When lithium cobalt orthosilicate (P2<sub>1</sub>, monoclinic) is calculated with r²SCAN+U, the formation energy is -2.4 eV/atom.

We ran GGA-PBE on Pb<sub>7</sub>S<sub>2</sub>I<sub>10</sub> (Pm, monoclinic) and found that its formation energy is -0.6 eV/atom.

When K<sub>2</sub>NaPdF<sub>6</sub> (I4/mmm, tetragonal) is calculated with r²SCAN, the density is 3.58 g/cm³, the energy above competing phases is -3 meV/atom and the cohesive energy is 3.69 eV/atom. As measured, it has a density of 3.56 g/cm³ (tetragonal, calculated from X-ray cell).

When Ag<sub>5</sub>Pb<sub>2</sub>O<sub>6</sub> (Cm, monoclinic) is calculated with r²SCAN, the density is 7.97 g/cm³, the cohesive energy is 3.30 eV/atom and the states at Fermi level is 0.084 per eV per atom.

When TiBeBN (P-3m1) is calculated with r²SCAN, the shear modulus is 216 GPa and the Young's modulus is 502 GPa.

We ran r²SCAN on dilithium oxide (Fm-3m, cubic) (metal: Li) and found that its reduction limit against Li is 0.00 V, its capacity for Li of the first step of reduction is 0 mAh/g, its oxidation limit against Li is 2.89 V and its capacity for Li of the first step of oxidation is 897 mAh/g.

When PbFeF<sub>7</sub> (C2/m, monoclinic) is calculated with r²SCAN+U, the calculated band gap is 2.3 eV.

When K2MgSiS4 (C2) is calculated with HSEsol, the formation energy is -1.3 eV/atom.